At the RPBE on rescaled r2SCAN geometries level, (111) cleavage with S replacing Si atoms at the fracture plane in CoSi₂ (cobalt silicide) (space group Fm3̄m, cubic) (fluorite-type structure, 2.05 S per nm² or 1 per 4 primitive cells of the plane, neutral cell, cut between atomic planes 1.53 Å apart, with Si outermost on both sides) (remark: not checked against measurements) shows a change in relaxed cleavage energy per sulfur atom (energy of segregation from the crystal to the cleaved surface, negative means embrittlement) of -1.80 eV, a relative change in relaxed cleavage energy compared with the pristine crystal of -21.8 % and an ideal work of separation to form two relaxed surfaces of 2.05 J/m^2.
According to PBEsol on rescaled r2SCAN geometries, (111) cleavage with S replacing Ir atoms at the fracture plane in Ir (space group Fm3̄m, cubic) (3.91 S per nm² or 1 per 4 primitive cells of the plane, neutral cell, cut between atomic planes 2.22 Å apart) (remark: the same calculation in r2SCAN missed its lab check) has a change in relaxed cleavage energy per sulfur atom (energy of segregation from the crystal to the cleaved surface, negative means embrittlement) of -2.21 eV and a relative change in relaxed cleavage energy compared with the pristine crystal of -26.2 %.